Simulation summary

At the HSE level, a zinc vacancy defect in minrecordite CaZnC2O6 (remark: further charges may be stable) shows an ε(0/-) − Ev of 1.14 eV and an Ec − ε(0/-) of 5.04 eV.
At the DD-RSH-CAM level, antisite vanadium on the gallium sublattice in VGaO4 (space group C2/m) (remark: further charges may be stable) shows an ε(2+/0) − Ev of 2.25 eV, an Ec − ε(2+/0) of 2.58 eV, an ε(0/-) − Ev of 3.01 eV and an Ec − ε(0/-) of 1.81 eV.
According to r2SCAN with HSE06 band edges, antisite hafnium on the aluminum sublattice in Hf2Al2Ca2O9 (space group Pbcn) has an ε(+/0) − Ev of 5.71 eV, an Ec − ε(+/0) of 1.13 eV, an ε(0/-) − Ev of 5.83 eV, an Ec − ε(0/-) of 1.01 eV, an ε(-/2-) − Ev of 5.99 eV and an Ec − ε(-/2-) of 0.85 eV.
At the DD-RSH-CAM level, a substitutional barium impurity at the rubidium site in Pd3Rb2Se4 (space group Fddd) (remark: further charges may be stable) shows an ε(+/0) − Ev of 1.78 eV and an Ec − ε(+/0) of 0.28 eV.
At the DD-RSH-CAM level, a selenium vacancy defect in RhSbSe (space group P213) shows an ε(2+/+) − Ev of 0.16 eV, an Ec − ε(2+/+) of 0.85 eV, an ε(+/0) − Ev of 0.24 eV and an Ec − ε(+/0) of 0.77 eV.
According to r2SCAN with HSE06 band edges, a native tungsten interstitial in Ag6W3O20Te4 (space group C2/c) has an ε(+/0) − Ev of 2.26 eV and an Ec − ε(+/0) of 1.63 eV.
At the DD-RSH-CAM level, an antimony vacancy defect in ZnBa2Sb2 (space group Ibam) (remark: further charges may be stable) shows an ε(2+/+) − Ev of 0.07 eV, an Ec − ε(2+/+) of 0.80 eV, an ε(+/0) − Ev of 0.84 eV and an Ec − ε(+/0) of 0.03 eV.
At the r2SCAN with HSE06 band edges level, a substitutional niobium impurity at the silicon site in sinoite (Si2ON2) shows an ε(+/0) − Ev of 3.31 eV, an Ec − ε(+/0) of 3.30 eV, an ε(0/-) − Ev of 4.78 eV, an Ec − ε(0/-) of 1.83 eV, an ε(-/2-) − Ev of 5.53 eV and an Ec − ε(-/2-) of 1.07 eV.
At the HSE level, a substitutional nickel impurity at the titanium site in Ti33.33O66.67 glass (at.%) (mean value for the sites sampled) (remark: this method failed its lab check; a learned potential made the glass) shows an ε(-/2-) − Ev of 1.56 eV and an Ec − ε(-/2-) of 2.68 eV.
According to HSE, a copper interstitial in Sc40O60 glass (at.%) (mean value for the sites sampled) (remark: this method failed its lab check; a learned potential made the glass) has an ε(3+/2+) − Ev of 0.99 eV and an Ec − ε(3+/2+) of 4.50 eV.
At the r2SCAN with HSE06 band edges level, a substitutional antimony impurity at the germanium site in pseudowollastonite-type BaGeO3 (space group C2/c) (Wyck. 8f, x/a = 0.12, y/b = 0.46, z/c = 0.25) shows an ε(+/0) − Ev of 3.05 eV, an Ec − ε(+/0) of 2.36 eV, an ε(0/-) − Ev of 3.41 eV and an Ec − ε(0/-) of 2.01 eV.
According to r2SCAN with HSE06 band edges, a substitutional gadolinium impurity at the zinc site in Zn4SeS3 (space group R3m) (site at 0 0 0.75, multiplicity 3, Wyckoff letter a) (remark: 4f levels left out) has an ε(+/0) − Ev of 2.69 eV and an Ec − ε(+/0) of 0.03 eV.
According to r2SCAN+rVV10 with HSE06 band edges, interstitial Te in Cd5TeS4 (space group I-4m2) has an ε(2+/0) − Ev of 0.35 eV and an Ec − ε(2+/0) of 1.03 eV.
At the r2SCAN with HSE06 band edges level, antisite gallium on the nitrogen sublattice in Ga7ScN8 (space group Cm) (site at 0.69 0 0.0, multiplicity 2, Wyckoff letter a) (remark: further charges may be stable) shows an ε(4+/2+) − Ev of 1.22 eV, an Ec − ε(4+/2+) of 2.17 eV, an ε(2+/+) − Ev of 1.77 eV and an Ec − ε(2+/+) of 1.62 eV.
At the HSE level, a hydrogen interstitial in HfCu2Te3 (space group C2/m) shows an ε(0/-) − Ev of 0.02 eV and an Ec − ε(0/-) of 0.53 eV.
According to HSE, a sulfur vacancy defect in Bi2AsS2 (space group C2/m) (4i position, fractional coordinates 0.33, 0, 0.42) (remark: further charges may be stable) has an ε(2+/0) − Ev of 0.02 eV and an Ec − ε(2+/0) of 0.65 eV.